Computed values

## a-SiO2 (4.1 OH/nm²), band of the bend of OH bonded to Si (the highest in wavenumber of 3 such; one mode per cell) at the reacting site after the step O-H* + O-MoOCl3* → (O)2MoOCl2* + HCl (earlier: MoOCl4 binds at O-H and loses Cl as HCl), 1.5 nm² cell
rev-vdW-DF2 results
remark: not checked against measurements; one small patch, and a learned potential made the glass; the product may have lower forms
infrared intensity (per cell, field normal to the surface): 2.7 km/mol

## hafnium zirconium oxide (HfZrO4) (space group No. 7), scandium on the hafnium site adjacent to yttrium on the zirconium site, polar orthorhombic phase, Hf and Zr in alternate (001) planes, charge -1, spin 1/2, about C1 symmetry, nucleus: O with 2 Hf at 2.04 to 2.24 Å and 1 Zr at 2.18 Å, 2.45 Å from the atom with the most spin
DD-PBE0 on HSE06 geometries results
remark: this charge is never the stable one
isotropic ¹⁷O hyperfine coupling a: -25.9 MHz
axial ¹⁷O hyperfine coupling b (A∥ = a + 2b): -28.0 MHz
quadrupole coupling eQVzz/h of ¹⁷O: -2.70 MHz
net spin on the atom (in its Voronoi cell): 0.167 electrons